Computed values

Cr5B (Cmcm) by r2SCAN → largest atomic moment 2.21 μB, magnetisation 0.00 T, size of the spin polarisation at Fermi level 0.00 %, lead of parallel spins over the best other order -140 meV per magnetic atom
BaNi (P63/mmc) by r2SCAN (remark: the magnetic order is undecided) → largest atomic moment 0.34 μB, magnetisation 0.00 T, size of the spin polarisation at Fermi level 0.00 %, lead of parallel spins over the best other order -0.8 meV per magnetic atom
O4TiV2 (Ama2) by r2SCAN+U → largest atomic moment 2.14 μB, magnetisation 0.00 T, lead of parallel spins over the best other order -206 meV per magnetic atom
Bi2IrO7 (Cmmm) by r2SCAN+rVV10 (remark: the magnetic order is undecided) → largest atomic moment 0.47 μB, magnetisation 0.11 T, size of the spin polarisation at Fermi level 4 %, lead of parallel spins over the best other order 2 meV per magnetic atom